At the DFT-r2SCAN level, LaFeCoGe2 [I-4m2, tetragonal] shows an electrons per atom (filled shells, La 5d) of 2.2, a band centre from the Fermi level (filled shells, La 5d) of -2.76 eV, an electrons per atom (filled shells, La 4f) of 0.2, a band centre from the Fermi level (filled shells, La 4f) of -1.87 eV, an electrons per atom (filled shells, Fe 3d) of 6.7 and a band centre from the Fermi level (filled shells, Fe 3d) of -2.63 eV.
According to DFT-r2SCAN, Sr3Zn2In2 [C2/m, monoclinic] has an electrons per atom (filled shells, Zn 3d) of 10, a band centre from the Fermi level (filled shells, Zn 3d) of -7.35 eV, an electrons per atom (filled shells, In 5s) of 1.6, a band centre from the Fermi level (filled shells, In 5s) of -5.13 eV, an electrons per atom (filled shells, In 5p) of 3.0 and a band centre from the Fermi level (filled shells, In 5p) of -1.27 eV.
According to r2SCAN+U, SrAcCoO4 [Ama2, orthorhombic] has an electrons per atom (filled shells, Co 3d) of 7.0, a band centre from the Fermi level (filled shells, Co 3d) of -3.70 eV, an electrons per atom (filled shells, Ac 6d) of 1.1, a band centre from the Fermi level (filled shells, Ac 6d) of -3.23 eV, an electrons per atom (filled shells, Ac 5f) of 0.4 and a band centre from the Fermi level (filled shells, Ac 5f) of -2.79 eV.
At the DFT-r2SCAN level, Zr2Pt9Sb [P4/mmm, tetragonal] shows an electrons per atom (filled shells, Zr 4d) of 2.9, a band centre from the Fermi level (filled shells, Zr 4d) of -4.26 eV, an electrons per atom (filled shells, Pt 5d) of 9.0, a band centre from the Fermi level (filled shells, Pt 5d) of -3.92 eV, an electrons per atom (filled shells, Sb 5s) of 1.7 and a band centre from the Fermi level (filled shells, Sb 5s) of -10.64 eV.
At the DFT-r2SCAN level, Li4TiTcO6 [C2, monoclinic] shows an electrons per atom (filled shells, Ti 3d) of 2.0, a band centre from the valence band top (filled shells, Ti 3d) of -4.57 eV, an electrons per atom (filled shells, Tc 4d) of 4.8, a band centre from the valence band top (filled shells, Tc 4d) of -3.46 eV, an electrons per atom (filled shells, O 2p) of 5.1 and a band centre from the valence band top (filled shells, O 2p) of -3.70 eV.
At the DFT-r2SCAN level, La2VRh3As4 [P-4m2, tetragonal] shows an electrons per atom (filled shells, La 5d) of 2.1, a band centre from the Fermi level (filled shells, La 5d) of -2.75 eV, an electrons per atom (filled shells, La 4f) of 0.2, a band centre from the Fermi level (filled shells, La 4f) of -1.79 eV, an electrons per atom (filled shells, V 3d) of 3.9 and a band centre from the Fermi level (filled shells, V 3d) of -1.49 eV.
At the r2SCAN+rVV10 level, alpha-Ti(HAsO4)2·H2O shows an electrons per atom (filled shells, Ti 3d) of 1.9, a band centre from the valence band top (filled shells, Ti 3d) of -3.10 eV, an electrons per atom (filled shells, H 1s) of 0.3, a band centre from the valence band top (filled shells, H 1s) of -6.16 eV, an electrons per atom (filled shells, As 4s) of 0.5 and a band centre from the valence band top (filled shells, As 4s) of -8.50 eV.
At the DFT-r2SCAN level, LaMg2GaSn [I4mm, tetragonal] shows an electrons per atom (filled shells, La 5d) of 2.2, a band centre from the Fermi level (filled shells, La 5d) of -1.97 eV, an electrons per atom (filled shells, La 4f) of 0.1, a band centre from the Fermi level (filled shells, La 4f) of -1.37 eV, an electrons per atom (filled shells, Ga 4s) of 1.4 and a band centre from the Fermi level (filled shells, Ga 4s) of -6.55 eV.
According to r2SCAN+rVV10, PbErInCl6 [P-31c] has an electrons per atom (filled shells, In 5p) of 0.7, an electrons per atom (filled shells, Cl 3p) of 5.4 and a band centre from the valence band top (filled shells, Cl 3p) of -2.68 eV.
At the DFT-r2SCAN level, Co4Ni15Ga [P4/mmm, tetragonal] shows an electrons per atom (filled shells, Ga 4p) of 2.6 and a band centre from the Fermi level (filled shells, Ga 4p) of -4.49 eV.
At the DFT-r2SCAN level, PtCu4Zn5 [P4/mmm, tetragonal] shows an electrons per atom (filled shells, Pt 5d) of 9.3, a band centre from the Fermi level (filled shells, Pt 5d) of -3.70 eV, an electrons per atom (filled shells, Cu 3d) of 9.8, a band centre from the Fermi level (filled shells, Cu 3d) of -3.44 eV, an electrons per atom (filled shells, Zn 3d) of 10 and a band centre from the Fermi level (filled shells, Zn 3d) of -7.74 eV.
At the DFT-r2SCAN level, BaTiSi3O9 [P-6c2] shows an electrons per atom (filled shells, Ba 5p) of 5.9, a band centre from the valence band top (filled shells, Ba 5p) of -10.46 eV, an electrons per atom (filled shells, Ti 3d) of 1.9, a band centre from the valence band top (filled shells, Ti 3d) of -3.42 eV, an electrons per atom (filled shells, Si 3p) of 0.9 and a band centre from the valence band top (filled shells, Si 3p) of -4.49 eV.
At the DFT-r2SCAN level, Ba3Ag4Sn2 [C2/m] shows an electrons per atom (filled shells, Ba 5p) of 6.0, a band centre from the Fermi level (filled shells, Ba 5p) of -13.82 eV, an electrons per atom (filled shells, Ag 4d) of 9.9, a band centre from the Fermi level (filled shells, Ag 4d) of -4.68 eV, an electrons per atom (filled shells, Sn 5s) of 1.7 and a band centre from the Fermi level (filled shells, Sn 5s) of -6.90 eV.
At the r2SCAN+U level, Co5(P2O7)4 [P-1, triclinic] shows an electrons per atom (filled shells, Co 3d) of 6.8, a band centre from the valence band top (filled shells, Co 3d) of -4.58 eV, an electrons per atom (filled shells, P 3p) of 1.1, a band centre from the valence band top (filled shells, P 3p) of -5.89 eV, an electrons per atom (filled shells, O 2p) of 5.0 and a band centre from the valence band top (filled shells, O 2p) of -3.57 eV.
According to r2SCAN+rVV10, C26H24N6O4 [P-1, triclinic] has an electrons per atom (filled shells, N 2p) of 3.4 and a band centre from the valence band top (filled shells, N 2p) of -5.60 eV.
At the DFT-r2SCAN level, Sr2AuZn4Sn3 [P-4m2, tetragonal] shows an electrons per atom (filled shells, Au 5d) of 9.8, a band centre from the Fermi level (filled shells, Au 5d) of -4.60 eV, an electrons per atom (filled shells, Zn 3d) of 10, a band centre from the Fermi level (filled shells, Zn 3d) of -7.68 eV, an electrons per atom (filled shells, Sn 5s) of 1.7 and a band centre from the Fermi level (filled shells, Sn 5s) of -7.69 eV.
According to r2SCAN+rVV10, Na2Ag3Cl8 [C2/m, monoclinic] has an electrons per atom (filled shells, Ag 4d) of 9.5, a band centre from the Fermi level (filled shells, Ag 4d) of -3.51 eV, an electrons per atom (filled shells, Cl 3p) of 5.5 and a band centre from the Fermi level (filled shells, Cl 3p) of -2.59 eV.
According to DFT-r2SCAN, Ba3Ga2Al4 [P-6m2, hexagonal] has an electrons per atom (filled shells, Al 3p) of 2.6 and a band centre from the Fermi level (filled shells, Al 3p) of -1.90 eV.
According to r2SCAN+U, NiPtIrO6 [P-31c, trigonal] has an electrons per atom (filled shells, Ni 3d) of 8.2, a band centre from the Fermi level (filled shells, Ni 3d) of -3.49 eV, an electrons per atom (filled shells, Pt 5d) of 7.5, a band centre from the Fermi level (filled shells, Pt 5d) of -4.27 eV, an electrons per atom (filled shells, Ir 5d) of 6.2 and a band centre from the Fermi level (filled shells, Ir 5d) of -4.81 eV.
At the DFT-r2SCAN level, Sr2InGeS5 [Cmc21, orthorhombic] shows an electrons per atom (filled shells, S 3p) of 4.9 and a band centre from the Fermi level (filled shells, S 3p) of -3.81 eV.
According to DFT-r2SCAN, MoB2 [P63/mmc, hexagonal] has an electrons per atom (filled shells, Mo 4d) of 5.1, a band centre from the Fermi level (filled shells, Mo 4d) of -3.90 eV, an electrons per atom (filled shells, B 2p) of 2.4 and a band centre from the Fermi level (filled shells, B 2p) of -5.66 eV.
At the DFT-r2SCAN level, VRh2Ir [Ama2] shows an electrons per atom (filled shells, V 3d) of 3.8, a band centre from the Fermi level (filled shells, V 3d) of -2.31 eV, an electrons per atom (filled shells, Rh 4d) of 8.2, a band centre from the Fermi level (filled shells, Rh 4d) of -3.30 eV, an electrons per atom (filled shells, Ir 5d) of 7.8 and a band centre from the Fermi level (filled shells, Ir 5d) of -3.71 eV.
According to DFT-r2SCAN, LaNiZnN [P4/nmm, tetragonal] has an electrons per atom (filled shells, La 5d) of 1.7, a band centre from the Fermi level (filled shells, La 5d) of -2.68 eV, an electrons per atom (filled shells, La 4f) of 0.2, a band centre from the Fermi level (filled shells, La 4f) of -2.22 eV, an electrons per atom (filled shells, Ni 3d) of 8.9 and a band centre from the Fermi level (filled shells, Ni 3d) of -1.90 eV.
At the DFT-r2SCAN level, MgPtCuZn [I-4m2, tetragonal] shows an electrons per atom (filled shells, Pt 5d) of 9.4, a band centre from the Fermi level (filled shells, Pt 5d) of -3.59 eV, an electrons per atom (filled shells, Cu 3d) of 9.8, a band centre from the Fermi level (filled shells, Cu 3d) of -3.21 eV, an electrons per atom (filled shells, Zn 3d) of 10 and a band centre from the Fermi level (filled shells, Zn 3d) of -7.66 eV.